Calculated properties

Crystal, System, Functional, Remark, "Energy difference between the parent bulk and wurtzite (P63mc), parent minus wurtzite [meV per cation]"
"free-standing rs-GaN(110) (bulk space group Fm-3m, thickness of 10 cation layers)", "2×2 in-plane cell, uptake of 3 H2O per face per 50 Å²", r²SCAN+rVV10, not checked against measurements, 867.8